First-principles data

| formula | system | functional | remark | energy of the substitutional Pt above the most stable state of Pt there [eV] | energy of the pair of substitutional Pt and a vacancy on Rh sites above the most stable state of Pt there [eV] |
|---|---|---|---|---|---|
| platinum diffusion along the CSL heterointerface of Rh(111) and Al-terminated α-phase Al2O3(0001) | commensurate 3:1 interface supercell, rotated 30°, Al2O3 strained -2.2%/-2.2% | RPBE | the same calculation in r2SCAN missed its lab check; an idealized interface; the cell's two interfaces act on each other across the thin layer | 0.00 | 0.85 |